Calculated properties

Compound  Case  Theory  Remark  Direct non-radiative multiphonon capture cross-section for holes at 300 K, defect initially in charge state -2 [cm²]
monoclinic hafnium oxide  copper dopant on a hafnium site, μ_tot(q = -1) = 2 μB, μ_tot(q = -2) = 1 μB, q = -2 in a metastable atomic configuration  DD-r²SCAN + one-dimensional multiphonon theory with HSE06 coupling  the spin is unsure; the host also self-traps holes; from an extrapolated curve; other routes probably dominate; depends on where the coupling is taken; such values missed their lab check badly, and real capture can be far faster  2e-17